First-principles data

Formula; System; Method; Result
the second transition state in the aqueous cleavage of the Si-O bond of Si(OH)3-OH by water (helped by NH3); "3 further explicit waters, etchant at 1 mol/L, associative path; at this point: H transfer"; B3LYP-D4/C-PCM; "interatomic distance r(Si-O) for the bond to the departing group 1.751 Å; imaginary-mode frequency ν_i (magnitude) 614 cm⁻¹"
the second intermediate in the aqueous cleavage of the Si-O bond of Si(C(CH3)3)(OH)2-OSiH3 (a cluster model of a low-k film or a silane's monolayer) by HF; "3 further explicit waters, etchant at 1 mol/L, associative path; at this point: adduct"; B3LYP-D4/C-PCM; "interatomic distance r(Si-O) for the bond to the departing group 1.975 Å; internuclear separation R(Si–F) of the new bond 1.709 Å; bond angle between the newly attached and departing groups 169 deg"
third transition state in the aqueous cleavage of the Si-O bond of Si(C6H5)(OH)2-OSiH3 (a cluster model of a low-k film or a silane's monolayer) by HF; "3 further explicit waters, etchant at 1 mol/L, associative path; at this point: Si-O breaks"; B3LYP-D4/C-PCM; "interatomic distance r(Si-O) for the bond to the departing group 2.313 Å; imaginary-mode frequency ν_i (magnitude) 127 cm⁻¹"
first transition state in the aqueous cleavage of the Si-O bond of Si(OH)3-OAs(OH)2 (a cluster model of arsenic-doped oxide) by H3PO4 with H3O⁺; "3 further explicit waters, etchant at 1 mol/L, its parts already together, associative path; at this point: Si-O forms and H transfer"; B3LYP-D4/C-PCM; "interatomic distance r(Si-O) for the bond to the departing group 1.651 Å; imaginary-mode frequency ν_i (magnitude) 453 cm⁻¹; forming Si–O bond distance 1.927 Å; entering group–reaction centre–leaving group angle 86 deg"
the first transition state in the aqueous cleavage of the Si-O bond of Si(OH)2-O in the ring Si(OH)2O(SiH2O)4 (a cluster model of SiO2) by OH⁻ with N(CH3)4⁺; "3 further explicit waters, etchant at 1 mol/L, its parts already together, associative path; at this point: Si-O forms and H transfer"; B3LYP-D4/C-PCM; "interatomic distance r(Si-O) for the bond to the departing group 1.673 Å; imaginary-mode frequency ν_i (magnitude) 167 cm⁻¹; forming Si–O bond distance 2.452 Å; entering group–reaction centre–leaving group angle 175 deg"
first activated complex formed as H3PO4 splits the silicon–oxygen bond of Si(OH)2F-OSi(OH)3 (a cluster mimicking SiO2) in aqueous solution; "4 further explicit waters, etchant at 1 mol/L, associative path; at this point: Si-O forms and H transfer"; B3LYP-D4/C-PCM; "interatomic distance r(Si-O) for the bond to the departing group 1.625 Å; imaginary-mode frequency ν_i (magnitude) 136 cm⁻¹; forming Si–O bond distance 2.244 Å; entering group–reaction centre–leaving group angle 83 deg"
second saddle point for aqueous scission of the Si-O bond in Si(OSiH3)(CH3)2-OSiH3 by the H2PO4⁻ anion (low-k SiCOH cluster model); "3 further explicit waters, etchant at 1 mol/L, associative path; at this point: Si-O breaks and H transfer"; B3LYP-D4/C-PCM; "interatomic distance r(Si-O) for the bond to the departing group 2.064 Å; imaginary-mode frequency ν_i (magnitude) 115 cm⁻¹"